1. reaction HCOOH* → HCO* + OH* on Ru(0001) precovered with 1.3 cod per nm², 1.59 nm² cell, cod: 1,5-cyclooctadiene: r2SCAN+rVV10//rev-vdW-DF2 (remark: the same calculation in rev-vdW-DF2 missed its lab check on clean surfaces' barriers; the clean surface's cell may differ in width) TS energy shift, covered minus clean surface, gas-referenced 0.04 eV